{"compound": "B20 NiSi", "space_group": "P213", "system": "(001) surface, 13.4 Å film", "method": "r2SCAN meta-GGA", "average nearest-neighbor distance ⟨dNN⟩ [Å]": 2.310, "height difference between the highest and lowest nuclei in the film [Å]": 12.06, "minimum nearest-neighbour distance [Å]": 2.248}
{"compound": "Cu5Al", "space_group": "C2/m", "system": "(1 0 0)-oriented surface, 12.7 Å thick film", "method": "DFT (PBE)", "average nearest-neighbor distance ⟨dNN⟩ [Å]": 2.563, "height difference between the highest and lowest nuclei in the film [Å]": 10.52, "minimum nearest-neighbour distance [Å]": 2.549}